Relaxed structures from a DFT study of C on Si's site near the interface of Al2O3 on 4H-SiC(0001)

They can include metastable forms and reference structures, such as a clean host or a free molecule. Learned potentials proposed many of the starting structures, and made any amorphous part.

A periodic cell (Al50C76H4O81Si74, charge -2), relaxed in r2SCAN:
285
Lattice="11.0974 0 0 -0.4268 11.0892 0 0.2194 0.2714 24.2736" pbc="T T T"
C 8.188 0.771 0.147
C 10.341 3.088 0.239
C 7.319 3.716 0.25
C 4.292 4.42 0.179
C 6.495 6.647 0.207
C 0.466 8.2 0.175
C 5.605 9.594 0.241
C 0.038 0.104 0.317
C 5.185 1.482 0.304
C 3.479 7.508 0.31
C 8.687 8.898 0.293
C 2.649 10.335 0.27
C 2.233 2.297 0.361
C 1.311 5.232 0.407
C 9.472 5.967 0.44
Si 6.498 0.237 0.797
Si 8.619 2.494 0.805
Si 5.608 3.228 0.846
Si 4.758 6.172 0.768
Si 6.903 8.39 0.819
Si 0.93 9.905 0.837
Si 3.49 0.946 0.89
Si 0.472 1.836 0.887
Si 7.737 5.433 0.894
Si 1.738 7.012 0.863
Si 9.004 10.668 0.905
Si 2.652 4.019 0.996
Si 9.937 7.692 0.977
Si 3.933 9.201 0.981
Si 10.719 4.731 1.07
C 6.474 0.279 2.718
C 4.752 6.2 2.723
C 3.49 1.022 2.803
C 0.504 1.792 2.795
C 8.603 2.498 2.76
C 5.614 3.233 2.772
C 7.738 5.459 2.795
C 1.768 6.965 2.785
C 9.898 7.693 2.845
C 6.914 8.425 2.759
C 0.9 9.914 2.771
C 9.003 10.647 2.811
C 2.627 4.004 2.851
C 10.725 4.73 2.905
C 3.923 9.184 2.861
Si 1.778 0.537 3.403
Si 9.882 1.285 3.409
Si 6.891 1.968 3.397
Si 3.915 2.75 3.42
Si 8.997 4.216 3.436
Si 6.027 4.964 3.389
Si 3.059 5.742 3.412
Si 8.171 7.194 3.411
Si 5.198 7.92 3.39
Si 2.196 8.696 3.416
Si 10.299 9.43 3.422
Si 7.285 10.17 3.424
Si 4.386 10.907 3.445
Si 0.92 3.496 3.465
Si 0.074 6.471 3.462
C 1.804 0.535 5.308
C 9.892 1.29 5.314
C 3.905 2.762 5.318
C 0.919 3.499 5.346
C 8.986 4.217 5.328
C 6.035 4.944 5.297
C 3.051 5.729 5.315
C 0.063 6.465 5.347
C 8.156 7.226 5.312
C 5.188 7.911 5.301
C 2.205 8.702 5.319
C 10.273 9.437 5.319
C 6.846 1.823 5.355
C 7.169 10.284 5.367
C 4.529 10.949 5.376
C 6.462 0.289 5.928
Si 3.529 1.031 5.932
Si 0.508 1.766 5.939
Si 8.565 2.469 5.938
Si 5.622 3.202 5.926
Si 2.629 3.999 5.938
Si 10.717 4.724 5.948
Si 7.727 5.48 5.93
Si 4.762 6.195 5.934
Si 1.78 6.964 5.949
Si 9.868 7.705 5.936
Si 6.861 8.469 5.936
Si 3.947 9.189 5.929
Si 0.906 9.915 5.935
Si 8.974 10.675 5.931
C 6.457 0.294 7.605
C 3.472 1.038 7.812
C 0.493 1.768 7.827
C 8.582 2.515 7.824
C 5.618 3.263 7.812
C 2.624 3.997 7.829
C 10.722 4.73 7.835
C 7.741 5.483 7.817
C 4.756 6.211 7.826
C 1.769 6.947 7.838
C 9.871 7.701 7.817
C 6.881 8.428 7.82
C 3.898 9.167 7.822
C 0.913 9.9 7.824
C 9.017 10.654 7.813
Si 8.132 0.779 8.392
Si 5.197 1.522 8.378
Si 2.203 2.27 8.448
Si 10.293 2.994 8.442
Si 4.334 4.486 8.448
Si 8.585 8.928 8.447
Si 5.61 9.676 8.413
Si 2.618 10.406 8.448
Si 10.73 11.128 8.444
Si 7.318 3.771 8.46
Si 1.336 5.219 8.464
Si 9.444 5.983 8.456
Si 6.464 6.704 8.464
Si 3.476 7.444 8.46
Si 0.48 8.173 8.461
C 8.11 0.773 10.301
C 5.192 1.536 10.264
C 10.275 2.981 10.326
C 4.331 4.482 10.345
C 9.457 6 10.331
C 8.578 8.934 10.325
C 5.597 9.671 10.336
C 10.73 11.113 10.332
C 2.205 2.276 10.358
C 7.323 3.795 10.383
C 1.33 5.202 10.374
C 6.467 6.703 10.351
C 3.463 7.442 10.362
C 0.483 8.16 10.358
C 2.612 10.417 10.35
Si 3.498 1.055 10.941
Si 0.482 1.758 10.912
Si 8.553 2.49 10.893
Si 5.621 3.253 10.925
Si 8.993 10.655 10.91
Si 6.412 0.298 10.97
Si 2.627 3.998 10.954
Si 10.687 4.723 10.955
Si 7.784 5.543 11.049
Si 4.766 6.215 10.957
Si 1.756 6.919 10.975
Si 9.856 7.722 10.983
Si 6.875 8.429 10.994
Si 3.891 9.173 10.951
Si 0.913 9.879 10.963
H 0.513 1.721 12.388
H 4.733 6.183 12.449
O 10.561 4.665 12.538
O 9.049 10.74 12.546
O 6.199 0.38 12.604
O 3.635 1.144 12.614
O 8.428 2.399 12.552
O 5.586 3.168 12.597
O 2.764 4.015 12.634
O 1.83 6.872 12.638
O 9.732 7.905 12.636
O 6.899 8.304 12.595
O 3.8 9.275 12.599
O 0.907 9.684 12.606
O 7.986 5.721 12.68
Al 4.273 10.838 13.491
Al 3.971 2.876 13.575
Al 8.075 7.444 13.595
Al 6.889 2.324 13.737
Al 9.338 4.127 13.687
Al 1.998 8.49 13.696
Al 10.14 9.423 13.735
Al 9.549 1.053 13.758
Al 2.556 5.435 13.94
O 10.308 2.632 14.15
O 10.487 11.127 14.397
O 7.948 1.022 14.619
O 5.085 1.899 14.635
O 7.71 3.768 14.558
O 2.717 10.152 14.58
O 3.912 4.378 14.739
O 2.893 7.102 14.72
O 8.665 8.902 14.654
O 2.036 1.728 14.824
O 0.455 8.729 14.777
O 1.241 4.593 14.938
Al 1.114 11.089 14.851
Al 0.699 2.844 15.057
O 9.726 5.252 15.064
O 5.186 10.417 15.104
O 7.554 6.827 15.261
Al 7.839 5.131 15.734
Al 6.672 11.18 15.812
Al 0.114 5.544 15.957
Al 3.857 9.623 16.065
Al 4.693 1.414 16.283
Al 8.086 8.391 16.291
Al 4.414 4.408 16.436
Al 2.893 7.204 16.486
O 11.007 2.445 16.644
O 1.017 6.897 16.631
Al 0.395 8.628 16.62
O 0.617 10.686 16.583
O 6.205 4.353 16.704
O 4.56 8.049 16.806
O 2.328 8.905 16.837
O 6.35 1.376 16.88
O 7.38 10.046 16.94
O 3.471 11.12 16.997
O 9.705 8.464 17.138
O 4.021 2.8 17.183
O 3.252 5.57 17.241
O 8.758 5.077 17.311
Al 0.266 0.958 17.506
O 0.256 4.773 17.597
Al 6.842 2.924 17.658
Al 9.947 3.621 17.708
O 7.201 7.519 17.81
O 8.514 2.56 17.918
Al 1.946 10.471 17.862
O 1.86 1.117 18.332
Al 1.809 5.281 18.342
Al 8.499 6.446 18.406
Al 5.408 7.824 18.396
O 10.118 0.258 18.488
O 0.612 9.011 18.584
Al 3.221 2.181 18.655
Al 7.17 10.329 18.745
Al 9.956 8.93 18.957
O 5.581 9.593 18.992
O 2.276 3.666 19.119
O 10.422 2.878 19.288
O 6.196 3.384 19.326
Al 9.18 1.495 19.399
O 9.766 7.173 19.401
O 2.615 10.053 19.417
O 4.552 1.161 19.546
O 5.491 6.263 19.498
O 7.388 0.857 19.556
O 1.633 6.483 19.643
O 3.761 7.922 19.602
Al 1.982 8.355 19.721
O 8.356 9.408 19.667
O 8.173 5.39 19.799
Al 4.234 10.414 19.833
Al 6.526 4.98 20.01
Al 0.828 3.179 20.055
Al 5.965 1.993 20.435
Al 4.414 6.891 20.838
O 1.296 1.797 20.946
Al 9.383 6.235 20.941
O 9.661 1.017 21.138
O 10.462 9.627 21.114
O 0.62 4.46 21.175
Al 0.327 0.308 21.549
O 4.372 2.676 21.516
Al 1.469 6.087 21.459
Al 8.592 9.213 21.475
O 3.399 5.609 21.6
O 1.758 8.368 21.555
O 4.344 10.265 21.613
O 8.229 7.4 21.665
O 7.226 2.282 21.811
O 6.464 5.066 21.828
O 10.87 6.822 21.791
O 5.664 7.813 21.753
Al 2.824 1.602 21.865
O 7.216 10.287 22
O 1.801 11.027 21.977
O 9.221 4.663 22.074
Al 8.352 0.862 22.377
Al 6.838 6.763 22.523
Al 0.054 8.471 22.453
Al 7.665 3.89 22.568
Al 3.912 4.142 22.586
Al 5.643 9.482 22.554
Al 2.8 9.698 22.601
Al 10.861 4.295 22.749
O 11.045 0.549 23.21
O 2.609 2.825 23.162
O 1.255 5.331 23.247
O 3.709 8.231 23.193
O 9.362 9.095 23.162
H 5.386 1.755 23.482
H 9.738 6.295 23.627

A periodic cell (Al50C76H4O81Si74, charge -1, net moment 1 μB), relaxed in r2SCAN:
285
Lattice="11.0974 0 0 -0.4268 11.0892 0 0.2194 0.2714 24.2736" pbc="T T T"
C 8.158 0.783 0.133
C 10.303 3.063 0.231
C 7.298 3.733 0.227
C 4.271 4.417 0.188
C 6.471 6.649 0.239
C 0.421 8.192 0.209
C 5.567 9.614 0.181
C 0.036 0.075 0.304
C 5.158 1.502 0.316
C 3.412 7.49 0.268
C 8.661 8.902 0.271
C 2.57 10.458 0.285
C 2.193 2.319 0.371
C 1.274 5.218 0.381
C 9.443 5.965 0.431
Si 6.461 0.249 0.821
Si 8.582 2.503 0.816
Si 4.725 6.172 0.778
Si 6.874 8.399 0.813
Si 0.44 1.825 0.893
Si 5.597 3.245 0.868
Si 7.715 5.438 0.917
Si 1.687 6.998 0.873
Si 3.905 9.184 0.902
Si 0.855 9.883 0.893
Si 8.976 10.671 0.88
Si 3.473 1.058 0.983
Si 2.621 4.035 1.009
Si 9.897 7.686 0.996
Si 10.687 4.724 1.061
C 6.428 0.276 2.725
C 4.724 6.205 2.712
C 6.89 8.448 2.742
C 3.449 1.052 2.812
C 0.473 1.793 2.78
C 8.569 2.502 2.753
C 5.6 3.238 2.78
C 7.717 5.465 2.799
C 1.731 6.95 2.775
C 9.864 7.697 2.846
C 3.87 9.176 2.76
C 0.894 9.914 2.78
C 8.99 10.66 2.781
C 2.604 4.01 2.85
C 10.697 4.726 2.888
Si 1.744 0.548 3.428
Si 9.857 1.296 3.411
Si 6.867 1.958 3.425
Si 3.899 2.764 3.443
Si 8.974 4.22 3.444
Si 6.007 4.971 3.399
Si 3.032 5.745 3.419
Si 8.14 7.207 3.417
Si 5.165 7.939 3.366
Si 2.172 8.678 3.42
Si 10.277 9.435 3.429
Si 7.263 10.195 3.437
Si 0.896 3.498 3.466
Si 0.042 6.465 3.466
Si 4.297 10.885 3.457
C 4.171 10.848 5.243
C 1.72 0.557 5.31
C 9.871 1.31 5.305
C 3.889 2.753 5.32
C 0.903 3.506 5.34
C 8.985 4.241 5.327
C 6.021 4.944 5.293
C 3.035 5.727 5.31
C 0.032 6.457 5.34
C 8.128 7.247 5.305
C 5.16 7.934 5.271
C 2.151 8.649 5.307
C 10.274 9.437 5.311
C 6.894 1.845 5.379
C 7.228 10.319 5.384
Si 3.472 0.996 5.897
Si 0.472 1.78 5.941
Si 8.577 2.502 5.948
Si 5.614 3.186 5.927
Si 2.621 3.995 5.936
Si 10.706 4.731 5.948
Si 7.712 5.494 5.925
Si 4.749 6.209 5.92
Si 1.746 6.948 5.944
Si 9.85 7.712 5.93
Si 6.837 8.505 5.925
Si 3.875 9.199 5.891
Si 0.899 9.912 5.923
Si 9.003 10.686 5.938
C 6.862 0.416 6.069
C 6.529 0.324 7.615
C 3.474 1.04 7.793
C 0.493 1.781 7.828
C 8.598 2.535 7.831
C 5.622 3.27 7.806
C 2.625 4.003 7.823
C 10.725 4.74 7.833
C 7.74 5.496 7.808
C 4.756 6.222 7.811
C 1.765 6.949 7.831
C 9.87 7.71 7.809
C 6.879 8.443 7.805
C 3.896 9.176 7.801
C 0.918 9.905 7.814
C 9.035 10.666 7.818
Si 5.21 1.518 8.349
Si 8.168 0.8 8.416
Si 2.213 2.271 8.436
Si 10.303 3.009 8.446
Si 7.325 3.781 8.45
Si 4.337 4.494 8.432
Si 9.446 5.991 8.445
Si 6.463 6.719 8.448
Si 3.478 7.458 8.441
Si 0.483 8.181 8.448
Si 8.587 8.942 8.434
Si 5.612 9.699 8.381
Si 2.626 10.414 8.432
Si 10.744 11.136 8.439
Si 1.341 5.226 8.458
C 5.206 1.54 10.249
C 8.137 0.79 10.324
C 10.291 2.993 10.331
C 4.341 4.49 10.332
C 9.466 6.006 10.321
C 6.474 6.713 10.339
C 3.47 7.45 10.348
C 0.493 8.169 10.35
C 8.585 8.944 10.315
C 5.604 9.682 10.319
C 2.621 10.426 10.345
C 10.744 11.122 10.326
C 2.218 2.283 10.352
C 7.337 3.804 10.37
C 1.341 5.21 10.368
Si 3.513 1.065 10.93
Si 0.497 1.766 10.907
Si 8.57 2.508 10.89
Si 5.636 3.261 10.895
Si 2.639 4.005 10.939
Si 10.703 4.735 10.949
Si 4.774 6.224 10.941
Si 3.899 9.18 10.931
Si 9.01 10.663 10.9
Si 6.427 0.305 10.958
Si 7.792 5.55 11.031
Si 1.766 6.927 10.961
Si 9.866 7.729 10.96
Si 6.881 8.44 10.976
Si 0.924 9.889 10.951
H 0.531 1.718 12.383
H 4.737 6.194 12.435
O 10.59 4.684 12.536
O 9.078 10.739 12.54
O 6.207 0.371 12.599
O 3.659 1.161 12.616
O 8.447 2.443 12.559
O 5.62 3.187 12.575
O 2.786 4.02 12.627
O 1.843 6.878 12.632
O 9.748 7.908 12.619
O 6.909 8.309 12.582
O 3.795 9.272 12.59
O 0.904 9.694 12.602
O 8.001 5.716 12.668
Al 4.033 2.912 13.538
Al 8.104 7.44 13.547
Al 4.272 10.836 13.454
Al 9.568 1.058 13.74
Al 6.911 2.353 13.73
Al 9.36 4.114 13.656
Al 2.007 8.491 13.672
Al 10.154 9.447 13.687
Al 2.56 5.431 13.92
O 10.332 2.631 14.134
O 10.477 11.13 14.411
O 7.968 1.033 14.606
O 5.143 1.956 14.628
O 7.737 3.773 14.582
O 8.686 8.921 14.617
O 2.722 10.134 14.588
O 3.944 4.402 14.723
O 2.879 7.092 14.73
O 0.467 8.774 14.774
O 2.035 1.675 14.879
Al 1.095 11.048 14.857
O 1.273 4.558 14.959
Al 0.713 2.806 15.051
O 9.764 5.234 15.053
O 5.161 10.464 15.123
O 7.619 6.827 15.234
Al 7.942 5.14 15.719
Al 6.688 11.187 15.777
Al 0.141 5.497 15.974
Al 3.827 9.619 16.051
Al 4.735 1.391 16.237
Al 8.14 8.387 16.22
Al 4.439 4.405 16.413
Al 2.839 7.171 16.487
O 10.959 2.398 16.632
O 0.971 6.899 16.624
Al 0.367 8.627 16.603
O 0.585 10.678 16.612
O 6.228 4.388 16.757
O 4.533 8.007 16.823
O 2.313 8.89 16.848
O 6.394 1.389 16.89
O 7.36 10.018 16.901
O 3.473 11.126 17.01
O 4.045 2.785 17.132
O 9.696 8.466 17.15
O 8.878 5.066 17.316
O 3.249 5.541 17.267
Al 0.232 0.947 17.553
O 0.342 4.712 17.634
Al 6.844 2.953 17.694
Al 10.033 3.575 17.748
O 7.282 7.446 17.718
Al 1.925 10.453 17.845
O 8.524 2.628 18.083
Al 5.619 7.778 18.215
O 1.845 1.109 18.365
Al 1.874 5.176 18.418
Al 8.63 6.473 18.363
O 9.654 11.231 18.537
Al 3.276 2.124 18.579
O 0.575 9.064 18.616
Al 7.115 10.314 18.686
O 5.537 9.484 18.891
Al 9.894 9.071 18.983
O 10.626 2.626 19.233
O 2.372 3.562 19.206
O 2.684 10.013 19.349
Al 9.144 1.466 19.4
O 6.153 3.462 19.36
O 9.814 7.234 19.42
O 7.364 0.815 19.548
O 4.598 1.189 19.473
O 5.35 6.463 19.53
O 8.18 9.3 19.613
O 1.687 6.439 19.686
Al 4.3 10.467 19.68
O 8.123 5.504 19.768
Al 1.778 8.424 19.832
Al 6.462 5.118 19.959
Al 1.003 2.841 20.118
Al 5.913 2.049 20.46
O 3.387 8.142 20.589
Al 9.425 6.283 20.929
O 10.199 9.704 20.945
O 1.508 1.365 21.038
Al 4.414 6.902 21.09
O 9.61 1.166 21.2
O 0.664 4.182 21.19
Al 1.495 5.812 21.438
Al 8.512 9.187 21.415
O 4.511 10.33 21.442
Al 11.145 0.264 21.495
O 1.36 9.078 21.518
O 4.417 2.554 21.604
O 3.414 5.467 21.607
O 11.013 6.845 21.735
O 8.274 7.396 21.711
O 7.2 2.341 21.794
O 6.44 5.149 21.794
O 5.729 7.888 21.863
O 9.24 4.689 22.02
Al 3.018 9.33 22.046
O 7.267 10.368 21.965
Al 2.974 1.44 22.13
Al 8.26 0.947 22.397
Al 7.649 3.955 22.538
Al -0.01 8.518 22.542
Al 5.755 9.607 22.496
Al 3.932 4.061 22.63
Al 6.881 6.791 22.586
Al 10.832 4.196 22.747
O 2.735 10.954 23.026
O 0.36 0.351 23.149
O 3.499 8.006 23.103
O 9.356 9.146 23.122
O 2.584 2.824 23.165
O 1.214 5.253 23.223
H 5.364 1.773 23.496
H 9.714 6.283 23.618

A periodic cell (Al50C76H4O81Si74, charge -1, net moment 1 μB), relaxed in r2SCAN:
285
Lattice="11.0974 0 0 -0.4268 11.0892 0 0.2194 0.2714 24.2736" pbc="T T T"
C 8.175 0.776 0.114
C 10.32 3.058 0.237
C 7.308 3.726 0.229
C 4.276 4.417 0.177
C 6.491 6.645 0.247
C 0.439 8.18 0.213
C 5.585 9.599 0.212
C 0.107 0.077 0.271
C 5.17 1.487 0.305
C 3.44 7.485 0.298
C 8.687 8.907 0.268
C 2.233 2.287 0.352
C 1.289 5.205 0.393
C 9.458 5.957 0.439
C 2.6 10.395 0.415
Si 6.479 0.242 0.793
Si 8.594 2.499 0.798
Si 5.598 3.24 0.837
Si 4.742 6.158 0.772
Si 6.895 8.389 0.81
Si 9.011 10.673 0.828
Si 0.472 1.831 0.884
Si 7.727 5.428 0.913
Si 1.709 6.987 0.871
Si 0.883 9.851 0.927
Si 3.505 1.024 0.999
Si 2.644 4.017 0.982
Si 9.917 7.679 0.989
Si 3.934 9.168 0.963
Si 10.703 4.718 1.066
C 6.469 0.278 2.705
C 8.59 2.495 2.748
C 4.742 6.198 2.721
C 6.911 8.431 2.743
C 0.5 1.782 2.782
C 5.607 3.233 2.767
C 2.619 3.995 2.841
C 7.731 5.453 2.801
C 1.753 6.949 2.786
C 9.878 7.688 2.847
C 3.907 9.179 2.836
C 0.896 9.899 2.81
C 9.023 10.658 2.753
C 3.49 1.029 2.857
C 10.713 4.719 2.898
Si 1.768 0.534 3.426
Si 9.874 1.286 3.398
Si 6.882 1.969 3.396
Si 3.914 2.765 3.443
Si 8.987 4.21 3.439
Si 6.02 4.962 3.393
Si 3.049 5.733 3.413
Si 8.158 7.19 3.415
Si 5.193 7.916 3.384
Si 2.19 8.673 3.428
Si 10.284 9.424 3.429
Si 7.293 10.175 3.401
Si 0.914 3.492 3.461
Si 0.059 6.461 3.465
Si 4.388 10.898 3.452
C 1.796 0.531 5.314
C 9.887 1.286 5.3
C 6.839 1.819 5.348
C 3.901 2.764 5.326
C 0.913 3.492 5.338
C 8.98 4.21 5.325
C 6.029 4.941 5.293
C 3.045 5.723 5.311
C 0.053 6.46 5.343
C 8.146 7.221 5.307
C 5.182 7.91 5.29
C 2.203 8.694 5.318
C 10.261 9.433 5.314
C 7.173 10.282 5.348
C 4.527 10.941 5.371
C 6.46 0.286 5.92
Si 3.526 1.028 5.934
Si 0.5 1.764 5.94
Si 8.559 2.464 5.936
Si 5.619 3.2 5.931
Si 2.622 3.996 5.943
Si 10.711 4.717 5.947
Si 7.72 5.475 5.929
Si 4.756 6.191 5.931
Si 1.773 6.955 5.95
Si 9.858 7.7 5.935
Si 6.856 8.467 5.929
Si 3.943 9.183 5.932
Si 0.899 9.908 5.935
Si 8.969 10.674 5.929
C 6.455 0.289 7.595
C 3.47 1.032 7.808
C 0.488 1.765 7.821
C 8.579 2.51 7.817
C 5.615 3.259 7.81
C 2.619 3.993 7.827
C 10.719 4.724 7.829
C 7.737 5.478 7.811
C 4.752 6.207 7.819
C 1.764 6.94 7.832
C 9.867 7.696 7.81
C 6.876 8.426 7.809
C 3.895 9.161 7.817
C 0.908 9.894 7.816
C 9.012 10.651 7.805
Si 8.128 0.775 8.388
Si 5.196 1.517 8.375
Si 2.199 2.265 8.446
Si 10.289 2.99 8.438
Si 4.331 4.482 8.447
Si 9.441 5.977 8.45
Si 8.581 8.925 8.439
Si 5.606 9.672 8.408
Si 2.614 10.4 8.444
Si 10.726 11.124 8.437
Si 7.315 3.767 8.459
Si 1.332 5.214 8.463
Si 6.46 6.701 8.458
Si 3.472 7.438 8.457
Si 0.476 8.167 8.454
C 8.107 0.77 10.294
C 5.19 1.53 10.258
C 10.273 2.977 10.319
C 4.329 4.477 10.341
C 9.456 5.994 10.32
C 6.465 6.7 10.343
C 0.484 8.154 10.347
C 8.577 8.931 10.313
C 5.593 9.665 10.328
C 2.609 10.41 10.342
C 10.728 11.11 10.32
C 2.202 2.27 10.352
C 7.32 3.79 10.378
C 1.328 5.197 10.369
C 3.461 7.436 10.354
Si 3.496 1.048 10.933
Si 0.479 1.754 10.905
Si 8.552 2.488 10.887
Si 5.618 3.248 10.924
Si 10.686 4.719 10.949
Si 3.887 9.165 10.944
Si 0.91 9.874 10.95
Si 8.992 10.651 10.899
Si 6.409 0.292 10.963
Si 2.624 3.993 10.95
Si 7.783 5.539 11.041
Si 4.765 6.211 10.953
Si 1.755 6.914 10.97
Si 9.857 7.717 10.966
Si 6.874 8.426 10.984
H 0.507 1.716 12.38
H 4.732 6.182 12.444
O 8.435 2.404 12.546
O 10.567 4.663 12.532
O 9.061 10.741 12.533
O 6.195 0.365 12.595
O 3.632 1.132 12.604
O 5.581 3.16 12.595
O 2.758 4.006 12.629
O 1.834 6.869 12.634
O 9.743 7.901 12.617
O 6.905 8.305 12.584
O 3.787 9.262 12.592
O 0.896 9.679 12.592
O 7.991 5.72 12.668
Al 4.272 10.828 13.48
Al 3.951 2.854 13.578
Al 8.099 7.447 13.562
Al 9.558 1.055 13.745
Al 6.893 2.335 13.729
Al 9.349 4.121 13.681
Al 2.003 8.49 13.686
Al 10.171 9.437 13.698
Al 2.557 5.43 13.93
O 10.317 2.632 14.151
O 10.506 11.139 14.379
O 7.952 1.022 14.598
O 5.083 1.884 14.627
O 7.723 3.769 14.557
O 8.694 8.921 14.615
O 2.718 10.154 14.569
O 3.909 4.373 14.732
O 2.891 7.095 14.724
O 2.066 1.742 14.8
O 0.463 8.744 14.766
Al 1.126 11.103 14.839
O 1.248 4.589 14.939
Al 0.714 2.838 15.047
O 9.738 5.244 15.063
O 5.192 10.374 15.081
O 7.596 6.839 15.233
Al 7.868 5.141 15.722
Al 6.659 11.178 15.77
Al 0.125 5.537 15.959
Al 3.853 9.613 16.046
Al 8.136 8.403 16.23
Al 4.696 1.44 16.285
Al 4.413 4.415 16.424
Al 2.85 7.184 16.489
O 11.034 2.416 16.64
O 0.984 6.914 16.625
Al 0.388 8.646 16.603
O 0.626 10.709 16.579
O 6.213 4.388 16.669
O 4.536 8.006 16.842
O 2.322 8.903 16.815
O 6.367 1.393 16.85
O 7.361 10.026 16.895
O 3.491 11.123 16.969
O 9.71 8.496 17.137
O 4.023 2.819 17.189
O 8.804 5.064 17.318
O 3.231 5.554 17.261
Al 0.289 0.955 17.549
Al 6.874 2.957 17.617
O 0.289 4.758 17.605
Al 9.998 3.596 17.695
O 7.277 7.468 17.727
Al 1.969 10.478 17.83
O 8.549 2.549 17.874
Al 5.611 7.806 18.251
O 1.894 1.12 18.353
Al 1.824 5.225 18.395
Al 8.61 6.473 18.375
O 0.594 9.089 18.599
O 9.734 11.275 18.567
Al 3.268 2.186 18.693
Al 7.105 10.321 18.68
O 5.529 9.515 18.919
Al 9.912 9.064 18.967
O 2.275 3.613 19.194
Al 9.117 1.489 19.328
O 10.478 2.77 19.252
O 6.295 3.506 19.252
O 2.74 10.002 19.308
O 9.822 7.239 19.406
O 7.411 0.823 19.478
O 4.647 1.26 19.489
O 5.351 6.467 19.545
O 8.199 9.317 19.593
O 1.673 6.488 19.665
Al 4.31 10.547 19.748
O 8.126 5.539 19.794
Al 1.817 8.45 19.816
Al 6.463 5.119 19.984
Al 0.877 2.943 20.099
Al 5.883 2.231 20.461
O 3.4 8.154 20.611
O 1.149 1.43 20.944
Al 9.43 6.291 20.928
O 10.195 9.673 20.953
Al 4.421 6.914 21.104
O 9.5 1.14 21.188
O 0.63 4.271 21.191
Al 10.987 0.266 21.422
O 4.739 3.142 21.409
Al 1.499 5.866 21.433
Al 8.495 9.196 21.395
O 1.373 9.054 21.514
O 4.526 10.31 21.487
O 3.348 5.571 21.665
O 8.319 7.431 21.743
O 7.226 2.364 21.782
O 6.515 5.22 21.813
O 11.006 6.853 21.754
O 5.755 7.881 21.871
O 9.236 4.71 22.048
O 7.246 10.345 21.982
Al 3.03 9.341 22.061
Al 2.338 1.092 22.299
Al 8.179 0.948 22.367
Al 7.636 3.97 22.529
Al -0.003 8.52 22.518
Al 5.738 9.58 22.521
Al 3.919 4.085 22.569
Al 6.918 6.808 22.589
Al 10.826 4.23 22.748
O 0.593 0.471 23.072
O 2.666 2.695 23.117
O 3.563 8.045 23.145
O 9.394 9.225 23.125
O 1.213 5.246 23.244
O 2.728 10.798 23.183
H 5.29 1.758 23.484
H 9.727 6.276 23.625
